Simulation summary

baddeleyite-type HfO2, hafnium–oxygen divacancy, oxygen site having 3 hafnium neighbours, mean distance 2.08 Å, excess of spin-up over spin-down worth 1 μB at charge +1 and 0 μB at charge 0; HSE06 (remark: the host also self-traps holes; such energies were too low in their lab check); vertical photoionization energy for hole emission from charge state +1: 3.08 eV
wurtzite ZnO, defect pair of silver incorporated on the zinc sublattice and a vacant oxygen site, total spin moment of 0 μB in the +1 charge state and 1 μB in the 0 charge state; DD-r²SCAN (remark: one charge is never the lowest (negative U); such values missed their lab check); vertical optical ionization energy, electron to the conduction band, initial charge state 0: 2.24 eV; Eem^vert (h⁺ capture, initial q = 0): 1.11 eV
wurtzite AlN (#186), defect pair of calcium incorporated on the aluminum sublattice and a vacant nitrogen site, total spin moment of 1 μB in the -1 charge state and 0 μB in the -2 charge state; r2SCAN (remark: a lower electronic state was found; such energies were too low in their lab check); vertical optical ionization energy, electron to the conduction band, initial charge state -2: 0.93 eV; Eem^vert (h⁺ capture, initial q = -2): 3.98 eV
cubic In2O3, defect pair of nitrogen incorporated on the oxygen sublattice and hydrogen at an interstitial site, overall spin moment 1 μB when the defect charge is +3, 0 μB when it is +2, metastable arrangement when it is +2; HISS (remark: it has rearranged away from the named sites; one charge is never the lowest (negative U); the pair isn't bound at some charges; such values missed their lab check); vertical optical ionization energy, electron to the conduction band, initial charge state +2: 3.10 eV
cubic Y2O3 (Ia-3), Bi on Y's site, on the Y site with 6 O neighbours at a mean 2.28 Å, net spin 1 μB at charge -3 and 0 μB at charge -4; HSE06 (remark: one charge is never the lowest (negative U); it has rearranged away from the named sites; the same atoms are lower as another defect; such energies were too low in their lab check); vertical optical ionization energy, electron to the conduction band, initial charge state -4: 1.48 eV
α-Al2O3 (R-3c), interstitial Fe, net spin 1 μB at charge -1 and 2 μB at charge -2; DD-r²SCAN (remark: one charge is never the lowest (negative U); the spin is unsure; a lower electronic state was found; such values missed their lab check); vertical optical ionization energy, electron to the conduction band, initial charge state -2: 3.56 eV; Eem^vert (h⁺ capture, initial q = -2): 6.59 eV
diamond cubic Si (Fd-3m), Ir on Si's site, net spin 1 μB at charge 0 and 0 μB at charge -1; DD-r²SCAN (remark: such values missed their lab check); vertical optical ionization energy, electron to the conduction band, initial charge state -1: 0.33 eV; Eem^vert (h⁺ capture, initial q = -1): 0.82 eV; vertical photoionization energy for hole emission from charge state 0: 1.11 eV
α-quartz SiO2 (P3221), vacancy of O next to interstitial H, net spin 0 μB at charge +1 and 1 μB at charge 0; r2SCAN (remark: one charge is never the lowest (negative U); such energies were too low in their lab check); vertical optical ionization energy, electron to the conduction band, initial charge state 0: 5.12 eV; Eem^vert (h⁺ capture, initial q = 0): 1.49 eV